r2SCAN run on NiCo3Si8 in Cmmm, -1.6% biaxial strain in the (001) plane finished: longest Co bond length in the first coordination shell = 2.297 Å, (001) out-of-plane strain = 1.316 %
DD-RSH-CAM run on B₂Br₃I₃ in Pm, No. 6, at 4 GPa finished: computed bandgap energy = 4.06 eV
PBEsol run on O₇PbTi₃ in P2₁/m, No. 11, -1.5% uniaxial strain along [010] finished: computed bandgap energy = 1.98 eV
r2SCAN run on Cu₂GeV in I4/mmm, No. 139, +1% uniaxial strain along [110] finished: average lateral strain = -0.295 %